Computed values

compound & system & functional & remark & segregation energy from a substitutional site in bulk NiSi2 (negative if bound) (most stable site) [eV] \\
\hline
boron substituting for silicon at the Σ5 (310)[001] symmetric tilt grain boundary in fluorite NiSi$_2$ & one solute per 0.92 nm² of boundary area & RPBE & not checked against measurements & -0.90 \\